DFT results

Crystal; Symmetry; Case; Method; Remark; Result
wurtzite GaN; P6₃mc, No. 186; Cd(Ga)–Cd(Ga), charge -1, spin 1/2, about Cs symmetry, nucleus: Ga with 4 N at 1.92 to 1.96 Å, 5.04 Å from the atom with the most spin, mean of 2 alike; DD-PBE0 on HSE06 geometries; -; "⁶⁹Ga quadrupole coupling constant -6.66 MHz; Voronoi atomic spin population ρ 0.001 electrons"
beta-Ga2O3; C2/m; Mg on Ga's site next to Si on Ga's site, charge +1, spin 1/2, on the Ga site with 4 O at a mean 1.84 Å and the Ga site with 6 O at a mean 2.00 Å, about C1 symmetry, nucleus: Ga with 4 O at 1.83 to 1.87 Å, 4.36 Å from the atom with the most spin; DD-PBE0 on HSE06 geometries; the sign means little, as η is near 1; ⁶⁹Ga quadrupole coupling constant 17.1 MHz